[transition-state theory on optB88-vdW//r2SCAN+rVV10] pristine Cu(111), reaction Zr(NMe2)4 → Zr(NMe2)3* + NMe2* (Zr(NMe2)4 = tetrakis(dimethylamido)zirconium) at a full inhibitor layer of butanethiol (bound by BuSH → C4H9S* + ½ H2; 6.1 per nm²), less one molecule per cell,, 1.48 nm² slab cell, gas phase at 10 Pa (remark: not checked against measurements; a higher saddle may lie on the way; a product has no bond to the surface, and might desorb; a surface atom is drawn up, over an unknown barrier; an unconfirmed saddle; the product can fall back, so it assumes a further step that takes 1 s; with estimated vibrations): log10 of the site-normalised net rate (s⁻¹) at 150 °C, parallel reactions not considered = -37.6, log10 of the site-normalised net rate (s⁻¹) at 250 °C, parallel reactions not considered = -33.6, log10 of the site-normalised net rate (s⁻¹) at 350 °C, parallel reactions not considered = -31.0
[optB88-vdW//rev-vdW-DF2] H elimination from cyclo[C(CH₃)CH₂CH₂CH₂CH]* to give cyclo[C(CH₃)CH₂CH₂CHCH]* + H* on the Si-terminated (011) face of PtSi (b < a < c) (remark: the same calculation in rev-vdW-DF2 missed its lab check; the saddle is mainly another motion than the bond's breaking): barrier height from the adsorbed reactant to the transition state = 1.15 eV, apparent activation energy relative to the gas-phase reactant = -0.66 eV
[harmonic transition-state theory on RPBE//rev-vdW-DF2] reaction Mo(CH2CHCH2)Cp(CO)2* → Mo(CH2CHCH)Cp(CO)2* + H* on Mo(110) precovered with 4.6 H per nm², surface cell area 1.75 nm² (remark: a bond is so stretched that an adsorbate may be little more than its pieces; an adsorbed state may be short-lived; may be too fast, as any rise to the separated fragments isn't counted): lg(k_fwd/s⁻¹) at 200 °C = 7.5, lg(k_fwd/s⁻¹) at 300 °C = 8.5, lg(k_fwd/s⁻¹) at 400 °C = 9.2
[HSE06+D3(BJ)//r2SCAN+rVV10] Ni_4 on α-cristobalite SiO₂(101) with 4.9 F/nm², lowest-lying isomer found, unreacted with the support (remark: the same calculation in r2SCAN+rVV10 missed its lab check; an atom lies within the surface; includes the cost of raising sunken adatoms to the surface; the program warned about an electronic state): average adatom–adatom binding energy per atom of the cluster, isolated-adatom reference (positive = attractive) = 1.46 eV
[rev-vdW-DF2 on r2SCAN+rVV10 geometries] P-doped amorphous SiO2 (PSG) with eight Si atoms for every P atom (simulation cell Si₃₂P₄O₇₄), one Xe atom, lowest-energy site in one cell, centered 3 Å from the nearest atom of the pristine glass, shortest contact Xe–O 3.25 Å (remark: not checked against measurements; the glass is a bond-switching model; bonds of the glass change; counted from a lower form of the glass): solution energy (relative to the free gas, negative if bound) = -0.02 eV
[r2SCAN+rVV10] antiparallel bilayer of PtSe2 on HfS2 in AbC CbA stacking, site order bottom to top, uppercase = anion, coherently strained layers (remark: not checked against measurements): relative energy ΔE (reference: AbC AcB stacking) = 75.23 meV per unit cell, interlayer spacing d (between the facing atomic planes) = 3.693 angstrom, change in electrostatic potential from the bottom vacuum to the top vacuum = 113.6 mV
[a collision-limit estimate on PBE0-D3(BJ)] the gas-phase reaction Pb(NEtMe)4 → Pb(NEtMe)3 + NEtMe (remark: not checked against measurements): log10 of the upper limit to the high-pressure-limit rate constant (s⁻¹) at 200 °C = 12.0
[HSE] HfO2 (Pca21), Ti on Hf's site next to interstitial O, in its lowest form at each charge (remark: not checked against measurements): relaxation volume for q = +2, EF at the VBM = 3.0 Å³, relaxation volume in charge state +2 with the Fermi level at the conduction band minimum = 5.8 Å³, dΔE_f/dε for (001) in-plane biaxial strain (positive in tension), q = +2, εF = 0 at the VBM = -61 meV/%, strain derivative of the defect formation energy under uniaxial tension along [100], charge state +2, Fermi level at the VBM = -65 meV/%
[r2SCAN-D4//ωB97X-D3(BJ)] gaseous CoOF2, name: difluorooxocobalt (remark: not checked against measurements; lacks the spin-orbit correction): adiabatic ionization potential = 12.50 eV
[HSE06 ΔSCF on r2SCAN+rVV10 geometries] bare GaAs(110), C atom (bonded to H, N and C; one of 2 alike) of intact adsorbed pyridine, coverage 0.74 per nm² (remark: its lab check passed, but had no case like this; less sure, as electrons probably drifted into a level that the hole pulls down): C 1s XPS binding energy referred to the vacuum level of the surface before adsorption and calibrated to a single measured peak = 291.12 eV
[ωB97X-D3(BJ)] gaseous NbH, name: niobium monohydride: zero point energy (ZPE) = 0.105 eV, ωe = 1691 cm^-1
[scalar-relativistic Hartree-Fock] an isolated pair of neutral Re atoms, lowest electronic state found, relative to the separate atoms (remark: not checked against measurements; lacks spin-orbit coupling, which matters here): V(r = 1.8 Å) = 7.867 eV, V(r = 2 Å) = 4.241 eV
[r2SCAN on rescaled RPBE geometries] nickel (Ni) (Fm3̄m, no. 225), interstitial Cl, FM, most stable site, Cl with 6 Ni neighbors, Cl chemical potential from HCl/H₂ (remark: not checked against measurements; this functional tends to overestimate metals' moments): energy of solution ΔE_sol (ZPE not included) = 6.03 eV, E_sol incl. RPBE ZPE = 6.05 eV
[transition-state theory on RPBE//r2SCAN+rVV10] bare Si(001)-2×1 surface, reaction Ge2H6(g) → GeH3* + GeH3* (dissociative adsorption; the two halves go to facing atoms of two dimer rows) at whichever two nearby dimer atoms give the lowest path (bare Si and bare Si), 2.36 nm² surface cell (remark: r2SCAN+rVV10 missed its lab check on barriers; a state with two lone dangling bonds may have a lower, spin-polarized form): log rate (base 10, s⁻¹ per free site) with the gas at 1 Torr as the initial state, at 400 °C = -4.8, log rate (base 10, s⁻¹ per free site) with the gas at 1 Torr as the initial state, at 600 °C = -3.3, log rate (base 10, s⁻¹ per free site) with the gas at 1 Torr as the initial state, at 800 °C = -2.3, log rate (base 10, s⁻¹ per free site) with the gas at 1 Torr as the initial state, at 1000 °C = -1.5
[ωB97X-D3(BJ)] gas-phase abstraction Ir(EtCp)(cod) + H → Ir(cyclo[CH2CH2CHCHCH2CHCHCH])(EtCp) + H2, cod: 1,5-cyclooctadiene: entropy of activation at 298 K and 1 bar (doublet pathway, from separated reactants) = -95.8 J/(mol K), zero-point energy of the doublet transition state relative to the separated reactants = -6.6 kJ mol⁻¹
[DD-PBE0] N_O in amorphous In-Ga-Zn-O (In:Ga:Zn = 4:1:1), fourfold oxygen site, In–O bonds of 2.12, 2.15, 2.17 and 2.20 Å before substitution, εF at the CBM, ½N₂ and ½O₂ as references (remark: a learned potential made the glass; not checked against measurements, and a related check on crystals missed; one site in one model): formation energy of the defect in the +1 charge state = 5.77 eV, formation energy of the defect in the -1 charge state = 3.85 eV